Compound	Symmetry	Case	Theory	Remark	Result	measured
RuSbS	Pbca	-	r²SCAN+rVV10	-	formation energy per atom -0.55 eV atom⁻¹	-
Ni2Pt3	P4/m	-	DFT (r2SCAN)	-	maximum local magnetic moment 0.98 μB; magnetization 0.49 T; absolute spin polarisation at the Fermi level 60 %; energy advantage of parallel spin alignment over the best alternative arrangement 33 meV per magnetic atom	-
SrRu$_2$Ge$_2$	I4/mmm	-	DFT (r2SCAN)	-	compression modulus 83 GPa	-
Ag$_3$Br$_4$	R-3m	(01-12) face	r²SCAN+rVV10	perhaps lowered by a distortion	γ$_{surf}$ 0.30 J/m^2	-
Ga$_{16}$Al$_{15}$Si$_2$As$_{31}$	P1	-	DFT (r2SCAN)	-	magnetic moment per atom 0.00 μ_B/atom	-
SiC	P-6m2	-	hybrid DFT (HSE06)	-	computed minimum direct band gap 2.77 eV; ρ 3.21 g/cm^3; energy relative to competing phases 67 meV/atom	SiC (cubic, F-43m): smallest direct gap = 6.0 eV (300 K); SiC (α, P63mc): density = 3.15 g/cm³ (single crystal, whisker)
Rh4In12H	Cmmm	no spin	r²SCAN+rVV10	-	formation energy per atom -0.29 eV atom⁻¹	-
RbPd$_2$	Fd-3m	-	DFT (PBEsol)	-	atomic volume 20.4 Å3/atom	-
Na$_2$ZnSiSe$_3$S	P1	-	r²SCAN+rVV10	-	ρ 3.60 g/cm^3; energy relative to competing phases 23 meV/atom; cohesion energy 3.48 eV atom⁻¹	-
Ra$_2$CdO$_3$	Imm2	(010) face	r²SCAN+rVV10	-	ionization potential (semilocal DFT) 1.70 eV; semilocal electron affinity χ = E$_{vac}$ − E$_C$ 0.59 eV	-
Cs$_{11}$Sb$_3$O$_{13}$	P1	compare: mixture	RPBE against the same mixture relaxed again	-	RPBE formation energy with respect to the mixture of competing phases 13 meV/atom	-
K3Mg2Cl7	I4/mmm	-	hybrid DFT (HSE06)	-	computed minimum direct band gap 6.59 eV	-
Sc3Ti4WN8	C2/m	-	DFT (r2SCAN)	-	compression modulus 275 GPa	-
K$_{28}$H$_{26}$O	R3m	neutral vacancy on the K sublattice	r²SCAN+rVV10	unsure	change in net magnetic moment per vacancy 0.00 μB	-
W$_8$Sb$_{16}$O$_{47}$Se	P1	-	r²SCANh	-	magnetic moment per atom 0.00 μ_B/atom	-
CaAg$_2$SnO$_4$	C2/c	(001) face	r²SCAN+rVV10	-	ionization energy 5.27 eV	-